| formula | space group | measured | method | remark | bulk modulus [GPa] |
|---|---|---|---|---|---|
| Sr2PbSnO | P4/mmm | - | MACE-MPA-0 (machine-learned potential) | - | 47 |
| CaLaPdZn | Amm2 | - | MACE-MPA-0 (machine-learned potential) | - | 45 |
| Ca2TeCl2 | P-3m1 | - | WC | - | 39 |
| NbMo3 | P4/mmm | - | LDA | - | 266 |
| CsK2Al3Bi3H3 | R3 | - | SevenNet-l3i5 (machine-learned potential) | - | 19 |
| TaPtGa | P63/mmc | - | PET-OMat-S (machine-learned potential) | - | 193 |
| MnAlSi | I4mm | - | GGA-PBEsol | - | 182 |
| CABB double perovskite | - | bulk modulus = 27.3 GPa | GGA-PBEsol | - | 27 |
| Mg2ScWO6 | R3 | - | PET-OMAD-S (machine-learned potential) | - | 165 |
| TaVPt2Al2 | P-4m2 | - | GGA-PBEsol | - | 176 |
| LaIrPoO6 | P312 | - | PET-MAD-S 1.6 (machine-learned potential) | - | 116 |
| Ga3TeSe2 | Cm | - | HSE06+D3(BJ) | - | 35 |
| Cs2SnCl5I | I4mm | - | HSE06 | - | 8 |
| V2W | P-3m1 | - | PET-MAD-S 1.6 (machine-learned potential) | - | 177 |
| CsNaIn2O2 | Cm | - | HSE06 | - | 18 |
| SrCa2Se3 | P-3m1 | - | GGA-PBEsol | - | 50 |
| Sc2AsN | P4/mmm | - | GGA-PBEsol | - | 122 |
| ordered Ba0.5Ca1.5Zn | P4mm | - | GGA-PBEsol | - | 23 |
| PbGe2Si5 | R3m | - | SevenNet-l3i5 (machine-learned potential) | - | 63 |
| YScAuAg | P4mm | - | PET-MAD-S 1.6 (machine-learned potential) | - | 80 |
| PtPd2Au | P4/mmm | - | PET-MAD-S 1.6 (machine-learned potential) | - | 181 |
| SrAl2C2 | P-3m1 | - | GGA-PBEsol | - | 121 |
| beta-Co2As2O7 | C2/m | - | GGA-PBEsol | doubtful: it relaxed to a cell whose proportions differ from the given one's by over 8% | 140 |
| BaGa3Al | I4mm | - | PET-OMAD-S (machine-learned potential) | - | 50 |